Calculated properties

We ran r²SCAN on a Ga atom (bonded to 5 O; to 6 O without the defect; 3.40 Å from the defect) at interstitial H (charge +1; as a hydroxyl; nearest metals Zn at 2.2 Å, Zn at 2.4 Å, Zn at 2.7 Å, In at 2.7 Å and In at 2.9 Å) in am-InGaZnO<sub>4</sub> (remark: such values missed their lab check; a learned potential made the glass; the sign means little, as η is near 1) and found that its C_Q(⁷¹Ga) is 16.6 MHz and its quadrupole asymmetry parameter η is 0.95.

We ran r²SCAN on a Zn atom (bonded to 4 O at 1.93 to 1.99 Å) in amorphous InGaZnO_x (In/Ga/Zn molar ratio 2/1/1) (quenched structure 1, no defects) (remark: such values missed their lab check; a learned potential made the glass) and found that its ⁶⁷Zn C_Q is 15.5 MHz and its quadrupole asymmetry parameter η is 0.55.

We ran r²SCAN on polar orthorhombic (Pca21) HfO<sub>2</sub> with Y on 3.12% of the cation sites and Nb on 3.12% of the cation sites (no applied stress, Hf<sub>30</sub>YNbO<sub>64</sub> quasirandom supercell (one configuration), homogeneous reversal via polar-spacer layer interchange) (remark: not checked against measurements; another path to the same state is lower) and found that its polarization reversal barrier is 59.3 meV per formula unit.

When gaseous GeH3(NCO) (name: (isocyanato)germane) is calculated with binary-encounter-Bethe (BEB) theory on Hartree-Fock orbitals with an ωB97M-V threshold (remark: not checked against measurements), the electron collisional ionisation rate coefficient in a Maxwellian plasma with kT_e = 2 eV is 1.1e-16 m³/s, the electron collisional ionisation rate coefficient in a Maxwellian plasma with kT_e = 3 eV is 1.1e-15 m³/s, the electron collisional ionisation rate coefficient in a Maxwellian plasma with kT_e = 5 eV is 8.4e-15 m³/s and the electron collisional ionisation rate coefficient in a Maxwellian plasma with kT_e = 10 eV is 5e-14 m³/s.